First-principles data

1. (2×1)-reconstructed Si₀.₅Ge₀.₅(100) surface with one H bonded to each dimer atom and 3.3 HCl per nm² added afterward, recoil ejection of GeH2 from the surface, T = 0 K, supercell area 1.22 nm², one trajectory following a 5.147 eV outward normal recoil of the whole GeH₂ species, with its Ge atom 3.37 Å deeper than the topmost atom and 2 Ge–Ge bonds to the surface: r2SCAN molecular dynamics force pulling the GeH2 back (at 249.87 fs) 0.04 eV/Å, force pulling the GeH2 back (at 304.87 fs) -0.05 eV/Å, force pulling the GeH2 back (at 355.47 fs) -0.03 eV/Å, force pulling the GeH2 back (at 406.07 fs) 0.00 eV/Å